Formula & System & Functional & Remark & Result \\
\hline
low-k organosilicate glass (SiCOH) with a 2:3 CH3:Si ratio (Si27C18O45H54 supercell) & reaction Si-O + H2 → Si-H + H-O of one molecule with one Si-O bond, TS, one site selected for a low TS, site geometry: d(Si–O) = 1.64 Å, ∠Si–O–Si = 127°, neighbors: 3 O + 1 C (attacked Si), 2 Si (leaving O) & r²SCAN+rVV10 & the glass is a bond-switching model & net Bader charge of the silicon atom under attack 3.07 e; Bader charge of the leaving oxygen -1.54 e; Bader charge on the attacking H atom of the molecule -0.61 e; Bader charge of the transferred hydrogen 0.57 e \\
amorphous Si36N22C28H54 (SiCN:H, [H] = 39 at.%) & reaction Si-C + H2S → Si-SH + H-C of one molecule with one Si-C bond, at one 1.85 Å bond picked as typical, with the attacked Si bonded to 1 H, 1 N and 2 C, and the leaving C to 1 H and 3 Si at angles of 106°, 110° and 116° to the bond, with the molecule beside it, before it reacts & r²SCAN+rVV10 & the glass is a bond-switching model & net Bader charge of the silicon atom under attack 2.82 e; Bader charge of the leaving carbon -2.12 e; atoms-in-molecules (AIM) net charge of the molecule's sulfur -0.05 e; Bader charge of the transferred hydrogen -0.03 e \\